DFT results

Calculations on wurtzite AlN with Hf on 8.33% of the cation sites and C on 8.33% of the anion sites (fully relaxed, single Al$_{44}$Hf$_{4}$C$_{4}$N$_{44}$ SQS, single domain) with DFT (r2SCAN) (remark: not checked against measurements) yield an elastic constant C$_{11}$ of 377 GPa, an elastic constant C$_{12}$ of 150 GPa, an elastic constant C$_{13}$ of 108 GPa, an elastic constant C$_{33}$ of 339 GPa and an elastic constant C$_{44}$ of 124 GPa.